Computed values

Calculations on an In atom (neighbours O at 2.07, 2.08, 2.09, 2.10 and 2.59 Å; nearest metal Ga at 3.14 Å; 2.73 Å from the defect) at interstitial H (charge +1; as a hydroxyl; nearest metals Ga at 2.3 Å, Ga at 2.7 Å, In at 2.7 Å, Ga at 2.8 Å and Ga at 2.9 Å) in non-crystalline In-Ga oxide of metal composition In:Ga = 1:2 with HSE06 ΔSCF on r²SCAN geometries (remark: not checked against measurements; a learned potential made the glass; includes a lasting rearrangement of the glass; without the cell's charged background, about 0.2 eV higher per unit of positive charge) yield a core-level In 3d binding-energy shift (relative to its element's mean in the defect-free film) of 0.27 eV.

Calculations on an In atom (with a share of the trapped electrons; neighbours O at 2.23, 2.25, 2.32 and 2.40 Å; nearest metal Zn at 2.98 Å; 1.75 Å from the defect) at an O vacancy holding one H (charge -1; as H on metal; the missing O was bonded to 2 In and 2 Zn; nearest metals Zn at 1.5 Å, In at 1.7 Å, Zn at 2.1 Å, In at 2.5 Å and In at 3.5 Å) in a-In–Ga–Zn–O with cation ratio In:Ga:Zn = 2:1:3 with HSE06 ΔSCF on r²SCAN geometries (remark: not checked against measurements; a learned potential made the glass; it may ionize in a larger cell; metals trap two of the electrons, and in HSE06 such forms are almost never as stable as charge +1; without the cell's charged background, about 0.2 eV higher per unit of positive charge) yield a core-level In 3d binding-energy shift (relative to its element's mean in the defect-free film) of -0.57 eV.

With r²SCAN ΔSCF, we obtain for an In atom (with a share of the trapped electrons; neighbours O at 2.11, 2.12 and 2.23 Å; H at 1.80 Å; nearest metal In at 2.99 Å; 1.53 Å from the defect) at an O vacancy holding one H (charge -1; as H on metal; the missing O was bonded to 4 In; nearest metals In at 1.5 Å, In at 2.1 Å, In at 2.2 Å, In at 2.5 Å and Zn at 3.7 Å) in amorphous In-Ga-Zn oxide (In:Ga:Zn = 5:1:6) (remark: not checked against measurements; a learned potential made the glass; it may ionize in a larger cell; metals trap two of the electrons, and in HSE06 such forms are almost never as stable as charge +1; without the cell's charged background, about 0.2 eV higher per unit of positive charge) a core-level In 3d binding-energy shift (relative to its element's mean in the defect-free film) of -0.56 eV.

Calculations on an In atom (neighbours O at 2.07, 2.19, 2.24, 2.29, 2.48 and 2.63 Å; H at 1.91 Å; nearest metal Ga at 3.20 Å; 1.91 Å from the defect) at an O vacancy holding one H (charge +1; as H on metal; the missing O was bonded to 3 In and 1 Ga; nearest metals In at 2.3 Å, In at 2.4 Å, Ga at 2.4 Å, In at 2.5 Å and Ga at 2.8 Å) in a-In–Ga–Zn–O with cation ratio In:Ga:Zn = 2:3:1 with LAK ΔSCF on r²SCAN geometries (remark: not checked against measurements; a learned potential made the glass; without the cell's charged background, about 0.2 eV higher per unit of positive charge) yield a core-level In 3d binding-energy shift (relative to its element's mean in the defect-free film) of 0.10 eV.